First-principles data

At the PBEsol level, B₄Co₂NiPt (Cm) shows a S-wave velocity of the polycrystalline material of 3.270 km/s and a Debye temperature Θ_D from the average sound velocity of 536.7 K.

At the PBEsol level, Sc2FeCo3 (P63/mmc) shows a S-wave velocity of the polycrystalline material of 2.882 km/s and a Debye temperature Θ_D from the average sound velocity of 407.2 K.